monoclinic zirconium(IV) oxide, N<sub>O</sub>–Y<sub>Zr</sub> pair, charge +1, spin 1/2, on the O site with 3 Zr at a mean 2.09 Å, about C1 symmetry, nucleus: Zr with 7 O at 2.07 to 2.32 Å, 3.19 Å from the atom with the most spin
functional: HSE06
remark: the isotropic part lacks core polarization
axial ⁹¹Zr hyperfine coupling b (A∥ = a + 2b): -1.85 MHz

HfZrO<sub>4</sub> (hafnium zirconate) [Pc], La<sub>Hf</sub>–N<sub>O</sub> pair, polar orthorhombic phase, Hf and Zr in alternate (001) planes, charge +1, spin 1/2, on the O site with 2 Hf and 2 Zr at a mean 2.19 Å, about C1 symmetry, nucleus: Zr with 7 O at 2.00 to 2.38 Å and 1 N at 2.15 Å, 2.15 Å from the atom with the most spin
functional: HSE06
remark: this charge is never the stable one; the isotropic part lacks core polarization
axial ⁹¹Zr hyperfine coupling b (A∥ = a + 2b): -0.48 MHz